Simulation summary

[r²SCAN] Ti at the coincidence interface of Ir(111) with O-terminated α-quartz SiO2(0001), substituting for Ir 0.2 Å from the interface plane, towards the SiO2, one solute atom per 0.83 nm², matched at 13:4 surface cells, rotated by 13.9°, SiO2 strained by -0.4% and -0.4% (remark: not checked against measurements; an idealized interface, with no sites tried inside the SiO2; the partner has distorted; the solute relaxes over 1 Å off that site): energy of the segregated solute minus that of the solute on a substitutional site in bulk Ir = -2.05 eV
[rev-vdW-DF2//r2SCAN+rVV10] clean W(110) surface, reaction HfCl4 → HfCl3* + Cl* at a full inhibitor layer of 1,2-ethanedithiol (bound by ethanedithiol → C2H4* + 2 S* + H2; 2.0 per nm²), supercell area of 1.48 nm² (remark: not checked against measurements; an unconfirmed saddle; the inhibitors move aside, over an unknown barrier): ETS − E(separated reactants) = -0.77 eV, activation barrier from the adsorbed state = 0.15 eV, ΔETS = ETS(with inhibitor) − ETS(without inhibitor), best site on each surface = 1.85 eV
[r2SCAN+rVV10] clean Ag(111) surface, etch step SF6(g) → 3 F (each on 2 Ag) + SF3 (near the surface, with no covalent bond to it), where the SF3 is held as a cation (SF6 breaking its S-F bond), cell area 1.15 nm² (remark: a structure isn't fully relaxed): zero-point correction to the activation barrier from the adsorbed state = -0.17 eV, ΔZPE of the transition state relative to the separated reactants = -0.17 eV
[r²SCAN] Re [P63/mmc], Si impurity (remark: this method missed its lab check on differences between solutes): Q_vac (equilibrium, from the most stable site) = 4.52 eV
[r2SCAN+rVV10//rev-vdW-DF2] reaction HCl* → Cl* + H* on Al/Ni-terminated NiAl(110) precovered with 8.5 O per nm², A = 0.94 nm² (remark: not checked against measurements; the surface itself rearranges; the layer rearranges into a higher form than its reference, and a lower one may exist): reaction energy E_rxn, non-interacting separate adsorbates = -0.56 eV
[PBE0-D3(BJ) on r2SCAN+rVV10 geometries] porous organosilicate glass (SiCOH) with two methyl groups to three Si (modelled as Si27C18O45H54), reaction Si-CH3 + NH3 → Si-NH2 + CH4 of one molecule with one Si-CH3 bond, at one 1.84 Å bond picked for a low transition state, with the attacked Si bonded to 3 O and 1 C, and the leaving C to 3 H and 1 Si at angles of 109°, 112° and 112° to the bond (remark: the glass is a bond-switching model): computed zone-centre energy gap of the cell prior to the molecule's arrival = 7.82 eV, computed zone-centre energy gap of the cell before the neighbouring molecule reacts = 6.61 eV, computed supercell bandgap at the Γ point in the transition state = 5.53 eV, computed cell bandgap at the Γ point after the reaction = 6.73 eV
[r²SCAN] NiSi [Pnma], Na migration by the interstitial mechanism, axes b < a < c (remark: not checked against measurements): migration energy along [010] = 1.86 eV, migration barrier in all three dimensions = 1.97 eV, solution energy at the highest saddle point, relative to bulk Na = 5.91 eV, energy of the true interstitial relative to the lowest-energy configuration, in which it occupies a host site = 0.48 eV, migration barrier for purely interstitial diffusion, without occupying a host lattice site = 1.69 eV
[RPBE] fcc Ir(111) junction with an F areal density of 6.9 × 10¹⁸ m⁻² between the two Ir leads, from bottom to top, no twist between close-packed directions, aligned leads (remark: the same calculation in r2SCAN missed its lab check; an idealized interface; a lower structure may exist): separation energy per unit area at the weakest plane = 1.57 J/m²
[HSE06 ΔSCF on r2SCAN+rVV10 geometries] α-cristobalite SiO2(101) surface with 4.9 single silanol groups per nm², N atom (in a molecule with no bond to the surface; bonded to 2 C and Si; accepting an H bond from O) of intact adsorbed trimethyl(pyrrolidino)silane, adsorbed at an areal density of 0.61/nm² (remark: its lab check passed, but had no case like this): N 1s core ionization energy (relative to the vacuum level of the surface with no adsorbate, calibrated using one experimental peak) = 404.16 eV
[scalar-relativistic CCSD(T)] an isolated pair of neutral Nb atoms, lowest electronic state found, spin-unrestricted (remark: unlike r2SCAN's): net number of unpaired electrons at 2 Å = 2
[HSE06 + Boltzmann transport with a constant mean free path] In2PtSr [Cmcm], DFT-r2SCAN optimised structure, a0 < c0 < b0 (remark: the same calculation in r2SCAN missed its lab check): Hall carrier density at 295 K from the absolute value of the average Hall coefficient = 5.41 ×10²² cm⁻³, Hall-effect mobility at 295 K per nm of carrier mean free path = 0.620 cm²/(V s)
[r2SCAN-D4//ωB97X-D3(BJ)] the gas-phase dissociative ionization e⁻ + Al(OEt) → Al + OEt⁺ (rearranged) + 2 e⁻ (remark: not checked against measurements): reaction threshold energy from thermochemistry at 0 K = 11.22 eV
[rev-vdW-DF2] Al(Me-amd)(CH3)2 adsorbed on Ni(111), Me-amd: N,N'-dimethylacetamidinate: adsorption-induced change in zero-point energy = 0.04 eV, Bader net charge Q_ads = 0.17 e, ΔΦ (after minus before adsorption) at one adsorbate per 0.85 nm² = -1.35 eV, highest harmonic wavenumber of the adsorbate = 3082 cm⁻¹
[harmonic transition-state theory on r2SCAN+rVV10//rev-vdW-DF2] CF3C(O)2CC(CF3)O(a) → CC(CF3)O(a) + CF3C(O)O(a) on the rhodium (211) surface (remark: the same calculation in rev-vdW-DF2 missed its lab check on barriers; the slab's lower magnetic state isn't used): log10 of the forward rate coefficient in s⁻¹ at 200 °C = 10.1, log10 of the forward rate coefficient in s⁻¹ at 300 °C = 10.7, log10 of the forward rate coefficient in s⁻¹ at 400 °C = 11.1, log10 of the reverse reaction rate per site in s⁻¹ at unit coverages and 300 °C = -6.6
[LAK on r2SCAN+rVV10 geometries] 2H-MoS2 (P63/mmc) with Ta on 12.5% of the Mo sites (2.3×10²¹ cm⁻³), bulk layered crystal, periodic array of neutral dopants, at the undoped r2SCAN+rVV10 lattice, no spin-orbit coupling (remark: not checked against measurements; the band is ill-defined at some k-points): doped-to-undoped band velocity ratio at the Fermi surface, corrected for supercell band folding = 1.04, unfolded spectral weight at the Fermi wave vector kF = 78 %, Ta-derived fraction of the band at the Fermi level EF = 3.6 %, replaced-atom character of the undoped band at the Fermi surface = 7.9 %
[DFT-LDA] perovskite SrTiO3 with 1 Hf for Ti in 4 formula units, (001) film at -3% biaxial strain, space group P4, pseudocubic axes a ≤ b (remark: the same calculation in r2SCAN+rVV10 missed its lab check; for one orientation of the dopants; the cell is polar, so this may be a frozen ferroelectric's response; r2SCAN+rVV10 missed a lab check of how strain shifts anatase's soft mode; omits the quantum motion that keeps real SrTiO3 non-polar): a-axis soft-mode frequency = 139 cm⁻¹, soft-mode frequency (E ∥ b) = 139 cm⁻¹, soft phonon frequency for polarization along c = 136 cm⁻¹, Δε_soft/ε_ion along a = 0.14, soft-mode fraction of the ionic dielectric tensor component ε_ion,bb = 0.14, fraction of the c-axis ionic permittivity due to the soft mode = 0.11
[HSE] Si-doped, O-deficient polar orthorhombic Pca2_1 Hf0.5Zr0.5O2 with Si on 3.12% of cation sites and uncompensated vacancies on 1.56% of O sites, fully relaxed, one Zr16Hf15SiO63 special quasirandom structure (SQS), single-domain, x_1 along the long axis and x_3 along P, with P referenced to fluorite (remark: not checked against measurements): piezoelectric strain coefficient d33 = -1.1 pm/V, piezoelectric strain coefficient d31 = -4.4 pm/V, piezoelectric strain coefficient d32 = -2.4 pm/V, piezoelectric strain coefficient d15 = -3.7 pm/V, piezoelectric strain coefficient d24 = 6.7 pm/V, d33,f of a substrate-clamped film along the c axis = -2.92 pm/V
[LAK on r2SCAN geometries] non-crystalline InGaZnO4, O atom (neighbours Ga at 1.91 Å (which has 4 O), In at 2.08 Å (4 O), In at 2.16 Å (5 O), Zn at 2.25 Å (6 O); 2.68 Å from the defect) at an O vacancy (charge +1; the missing O was bonded to 2 In and 2 Ga; nearest metals In at 2.0 Å, Ga at 2.1 Å, Ga at 2.3 Å, In at 2.6 Å and Zn at 2.9 Å) (remark: a learned potential made the glass; it may ionize in a larger cell; this form is never the stable one in HSE06): s-projected atomic spin population (PAW sphere) = 0.006 electrons, p-projected spin density integrated over the atomic PAW sphere = 0.038 electrons
[ωB97M-V/SMD//B3LYP-D4] third transition state in the aqueous cleavage of the Si-N bond of Si(NHSiH3)2(NH2)-NHSiH3 (a cluster model of silicon nitride) by HF with H3O⁺, 3 further explicit waters, etchant at 1 mol/L, its parts already together, associative path; at this point: Si-N breaks: WBI(Si–N_leaving) = 0.19, charge of the central Si in Knizia's intrinsic atomic orbital scheme = 1.83 e, q_IAO(leaving N) = -0.98 e
[ωB97M-V/SMD//B3LYP-D4 with no outer waters] ligand substitution [Ce(HO2)(H2O)6]²⁺ + HO2⁻ ⇄ [Ce(HO2)2(H2O)5]⁺ + H2O in aqueous medium, ligand, in any protonation state: peroxide (remark: this method missed its lab check; the method's mean absolute error on like measurements is 8.1 log units): common logarithm of the equilibrium binding constant at 25 °C = 10.4, standard Gibbs free energy of reaction at 25 °C = -59.6 kJ/mol
[r2SCAN on r2SCAN+rVV10 geometries] bare RuAl(110), surface Ru atom (bonded to 6 Al and 4 Ru, and to 2 C of the adsorbate; 0.2 Å above the adsorbate-free surface's top heavy atom) beside intact adsorbed Mo(CO)6, coverage 1.00 per nm² (remark: at best metastable, as a reacted form is lower): ground-state Bader charge of Ru = -1.09 e, Bader charge on core-ionised Ru, counting the hole's positive charge = -1.06 e
[RPBE//r2SCAN+rVV10] clean Si(001)-2×1, reaction C (adatom) + Si (top layer) → C (top layer) + Si (adatom) (incorporation of an adatom), 2.36 nm² cell (remark: not checked against measurements): reaction energy for incorporation (negative = exothermic) = -0.63 eV
[GGA-PBEsol] asymmetric 61.9° grain boundary (1 -5 5)/(-7 -1 1) (Σ17) in CsCl-type ScAl (remark: not checked against measurements; a lower structure may exist; may depend on the cell's size): grain-boundary energy γGB = 0.66 J/m²
[HSE06-D3(BJ)//r2SCAN+rVV10] bare wurtzite ZnO(10-10), reaction ZnCl2* + TMEDA(g) → ZnCl2(TMEDA)* (TMEDA = tetramethylethylenediamine) at a top Zn atom (originally bonded to 3 O), 1.34 nm² cell (remark: not checked against measurements; a state may be metastable): ligand-uptake reaction energy = -1.78 eV
[ωB97M(2)//PBE0-D3(BJ)] gas-phase reaction Mo(NtBu)2(StBu)2 + SiH4 → Mo(NtBu)2H(StBu) + SiH3(StBu) (remark: not checked against measurements): enthalpy of activation, ΔH‡, at T = 298 K for a single step, with separated reactants as the zero of enthalpy = 92.7 kJ/mol
[ωB97M-V//PBE0-D3(BJ)] gaseous TiEt (remark: a ground state's spin is unsure): energy of the doublet relative to the quartet = 17.0 kJ/mol
[HSE06 + one-dimensional multiphonon theory] wurtzite GaN, Ga-site Pd (PdGa), spin state with total moment 2 μB for defect charge +1 and 3 μB for defect charge 0 (remark: from an extrapolated curve; such values missed their lab check badly, and real capture can be far faster): direct MPE hole capture cross section at room temperature (initial charge 0) = 1.7e-16 cm², direct MPE hole capture cross section at 150 K (initial charge 0) = 2.5e-16 cm², direct MPE hole capture cross section at 450 K (initial charge 0) = 1.4e-16 cm², nonradiative hole capture coefficient at room temperature, direct multiphonon emission, for a centre initially in charge state 0 = 1.8e-09 cm³/s, Ea of the hole-capture cross-section σp(T) around 300 K (initial charge state q = 0) = -0.01 eV
[ωB97M-V/C-PCM//B3LYP-D4] aqueous wet-etch step in which two HF together break the Si-O bond of the SiO2 model Si(OH)3-OSiH3, associative mechanism, 3 additional explicit waters, preformed etchant complex at 1 mol/L (remark: this method missed its lab check; in ωB97M-V/SMD it lies below a neighboring minimum, so is no barrier from that side): TS3 free energy vs. free reactants (Si-O bond rupture, 25 °C) = 40.0 kJ/mol
[optB88-vdW//r2SCAN+rVV10] a-Al2O3 (7.2 OH/nm²), reaction O-H* + Ru(C6H6)(chd) → O-Ru(C6H6)(chd·H)* (Ru(C6H6)(chd) = (benzene)(1,3-cyclohexadiene)ruthenium), supercell area of 1.11 nm² (remark: r2SCAN+rVV10 missed its lab check on barriers; a lower path may exist; includes a surface proton's move; one patch of a glass that a learned potential made; other bonds change too; the slab has a lower form): activation barrier from the adsorbed state = 0.83 eV
[r²SCAN] monoclinic (P21/c) HfO2 with Sm on 18.8% of the cation sites and compensating vacancies on 4.69% of the O sites, stress-free, one quasi-random Hf26Sm6O61 cell (remark: not checked against measurements; the polar phase is strongly distorted): relative energy with respect to the ferroelectric Pca2_1 phase = -8.7 meV per formula unit
[r2SCAN+rVV10] otherwise unpassivated Si(001)-(2×1), reaction SiHCl2* → SiHCl* + Cl* (decomposition of an adsorbed fragment; the group's Cl moves to a surface Si atom that is three or more bonds from its site, and its Si atom bonds to a surface Si atom that is two bonds from its site) at the two atoms of one dimer (Si-SiHCl2 and Si-H), surface supercell of 2.36 nm² (remark: a state with two lone dangling bonds may have a lower, spin-polarized form): Cl-Si internuclear distance across the new bond in the optimized product structure = 2.08 angstrom, bond distance of the new Si-Si bond in the product state = 2.39 angstrom
[r2SCAN on r2SCAN+rVV10 geometries] clean Mo(110) surface, C atom (bonded to 3 H and N; 2.8 Å above the adsorbate-free surface's top heavy atom; one of 4 alike) of intact adsorbed Sn(NMe2)4, adsorbed at an areal density of 0.89/nm² (remark: at best metastable, as a reacted form is lower): ground-state Bader charge of C = 0.32 e, Bader charge on core-ionised C, counting the hole's positive charge = -0.80 e, core-hole-induced increase in the adsorbate's Bader electron count (overestimates CT) = 0.56, initial-state ΔBE(C 1s) range across like atoms (max − min) = 0.14 eV